formula, case, functional, remark, result
amorphous indium-zinc oxide (2:1 In:Zn), "In atom (bonded to 6 O; 2.80 Å from the defect) at interstitial H (charge -1; as a hydroxyl; nearest metals Zn at 2.4 Å, Zn at 2.6 Å, In at 2.7 Å, In at 2.8 Å and In at 2.8 Å)", HSE06 on r2SCAN geometries, "such values missed their lab check, which had only other elements; a learned potential made the glass; it may ionize in a larger cell; metals trap two of the electrons, and in HSE06 such forms are almost never as stable as charge +1", indium-115 quadrupolar coupling C_Q -187 MHz
amorphous In-Ga oxide (In:Ga = 1:2), "In atom (bonded to 6 O; 2.63 Å from the defect) at interstitial H (charge +1; as a hydroxyl; nearest metals Ga at 2.3 Å, In at 2.4 Å, In at 2.6 Å, Ga at 2.7 Å and In at 2.9 Å)", HSE06 on r2SCAN geometries, "such values missed their lab check, which had only other elements; a learned potential made the glass", indium-115 quadrupolar coupling C_Q -149 MHz
amorphous In-Ga oxide (In:Ga = 3:1), "In atom (bonded to 5 O; 3.86 Å from the defect) at an O vacancy (charge 0; the missing O was bonded to 4 In; nearest metals In at 1.5 Å, In at 2.2 Å, In at 2.2 Å, In at 2.5 Å and In at 3.7 Å)", r2SCAN, "such values missed their lab check, which had only other elements; a learned potential made the glass", indium-115 quadrupolar coupling C_Q 205 MHz; electric field gradient asymmetry parameter 0.67
"In-Ga-Zn oxide (amorphous, 3:1:1 metal atomic ratio)", "In atom (bonded to 5 O; 2.67 Å from the defect) at an O vacancy holding two H (charge +2; as one H on metal and a hydroxyl; the missing O was bonded to 1 In and 2 Ga; nearest metals Ga at 1.9 Å, Ga at 2.2 Å, In at 2.8 Å, In at 3.4 Å and In at 3.5 Å)", LAK on r2SCAN geometries, "such values missed their lab check, which had only other elements; a learned potential made the glass", indium-115 quadrupolar coupling C_Q -271 MHz